| Crystal | Space group | Method | Result |
|---|---|---|---|
| Y2PdPt | Pmn21 | r2SCAN | resistivity–mean free path product along the worst axis 23.9 ×10⁻¹⁶ Ω m² |
| Tl3Mg2USe6 (thallium magnesium uranium selenide) | #12 | r²SCAN+rVV10 shifted to the HSE06 gap | refractive index in the long-wavelength limit 2.92; electronic dielectric constant 8.55; index of refraction n for 589 nm light 3.47; long-wavelength birefringence 0.214; 589 nm birefringence 0.410; photon energy hν at the 1 per micron onset of direct absorption 1.87 eV |
| Y3Zn4Al7 | C2/m | r2SCAN | Bader volume averaged over Y sites 16.2 Å3; Bader volume averaged over Zn sites 23.6 Å3; Bader volume averaged over Al sites 16.2 Å3 |
| K3YAs2S8 | #15 | r²SCAN+rVV10 | electric field gradient Vzz at Y -5.60 ×10²¹ V/m²; (Vxx − Vyy)/Vzz at the Y site 0.49; electric field gradient Vzz at As -4.04 ×10²¹ V/m²; (Vxx − Vyy)/Vzz at the As site 0.11; As quadrupolar coupling magnitude 30.4 MHz; highest pure quadrupole resonance frequency of arsenic 15.2 MHz |